Crystal; Space group; System; Functional; Remark; Result
ordered Sn₀.₂₅Ge₀.₇₅Te; R3̄m, No. 166; -; SevenNet-0 (machine-learned potential); -; lowest Γ-point phonon frequency excluding acoustic modes (imaginary reported as negative) -68.25 cm-1
H₄SrTi; R3̄m, No. 166; at a pressure of 6 GPa; DFT-PBEsol; -; lowest Γ-point phonon frequency excluding acoustic modes (imaginary reported as negative) 128.4 cm-1
CO2; P42/mnm; at 2 GPa; rVV10; -; lowest Γ-point phonon frequency excluding acoustic modes (imaginary reported as negative) 127.5 cm-1
Ga₃Mg₂Ni₂; C2/m, No. 12; -; PET-OMat-S (machine-learned potential); -; lowest Γ-point phonon frequency excluding acoustic modes (imaginary reported as negative) 92.73 cm-1
Au2CuIn; Fm-3m; -; PET-OMAD-S (machine-learned potential); -; lowest Γ-point phonon frequency excluding acoustic modes (imaginary reported as negative) 77.48 cm-1
C₁₀H₂₀MgO₁₂; P1̄, No. 2; at a pressure of 1.5 GPa; PET-OMat-S+D3(BJ) (machine-learned potential); -; lowest Γ-point phonon frequency excluding acoustic modes (imaginary reported as negative) 59.79 cm-1
ordered Ba₀.₂₅Ca₀.₇₅O₃; C2, No. 5; -; SevenNet-l3i5 (machine-learned potential); -; lowest Γ-point phonon frequency excluding acoustic modes (imaginary reported as negative) 70.27 cm-1
Co₃CuNi₂Ta₂; Cmmm, No. 65; -; MACE-MPA-0 (machine-learned potential); -; lowest Γ-point phonon frequency excluding acoustic modes (imaginary reported as negative) 111.2 cm-1
As₂Cd₂Sr; P3̄m1, No. 164; uniaxial strain ∥ [0001]: +0.8%; DFT (r2SCAN); -; lowest Γ-point phonon frequency excluding acoustic modes (imaginary reported as negative) 61.03 cm-1
C₄H₈I₄Sn; P4̄2₁c, No. 114; at a pressure of 3 GPa; rVV10; -; lowest Γ-point phonon frequency excluding acoustic modes (imaginary reported as negative) -26.20 cm-1
Al₂P₂Sr; P6₃/mmc, No. 194; -; MACE-MPA-0 (machine-learned potential); -; lowest Γ-point phonon frequency excluding acoustic modes (imaginary reported as negative) 59.30 cm-1
Ni₂TiZn₃; P4/mmm, No. 123; -; DFT-PBEsol; -; lowest Γ-point phonon frequency excluding acoustic modes (imaginary reported as negative) 113.0 cm-1
NiPdSi₄Ti₂; Pm, No. 6; -; PET-OMat-S (machine-learned potential); -; lowest Γ-point phonon frequency excluding acoustic modes (imaginary reported as negative) 55.59 cm-1
BiIrTe; Pmn2₁, No. 31; -; DFT-PBEsol; -; lowest Γ-point phonon frequency excluding acoustic modes (imaginary reported as negative) 73.63 cm-1
CuNi₃Sn₃; Cm, No. 8; -; MACE-MPA-0 (machine-learned potential); -; lowest Γ-point phonon frequency excluding acoustic modes (imaginary reported as negative) 58.17 cm-1
PtAu4In; P-6m2; -; MACE-MPA-0 (machine-learned potential); -; lowest Γ-point phonon frequency excluding acoustic modes (imaginary reported as negative) -38.65 cm-1
Cu₂SbSn; P6̄m2, No. 187; -; PET-OMat-S (machine-learned potential); -; lowest Γ-point phonon frequency excluding acoustic modes (imaginary reported as negative) 89.10 cm-1
Mg4In4Ge; Cm; -; PET-OMAD-S (machine-learned potential); -; lowest Γ-point phonon frequency excluding acoustic modes (imaginary reported as negative) 30.94 cm-1
Co₂ReSi; Fm3̄m, No. 225; -; DFT-PBEsol; -; lowest Γ-point phonon frequency excluding acoustic modes (imaginary reported as negative) -105.3 cm-1
C4F12O5Sb2; C2/c; at 4 GPa; r²SCAN+D3(BJ); -; lowest Γ-point phonon frequency excluding acoustic modes (imaginary reported as negative) 41.46 cm-1
CdPbSe₂; Pmmn, No. 59; -; rev-vdW-DF2; -; lowest Γ-point phonon frequency excluding acoustic modes (imaginary reported as negative) 11.44 cm-1
VFe3; Pm-3n; -; DFT-PBEsol; doubtful; lowest Γ-point phonon frequency excluding acoustic modes (imaginary reported as negative) 153.1 cm-1
ordered Hf₂Fe₂CoRhAl₀.₅In₁.₅; Fmm2, No. 42; -; PET-OMat-S (machine-learned potential); -; lowest Γ-point phonon frequency excluding acoustic modes (imaginary reported as negative) 96.58 cm-1
AsN₅Sc₆; P31m, No. 157; -; DFT-PBEsol; -; "lowest Γ-point phonon frequency excluding acoustic modes (imaginary reported as negative) 133.7 cm-1; mean clamped-ion dielectric constant 7.951; long-wavelength refractive index n∞ averaged over polarisation directions 2.820"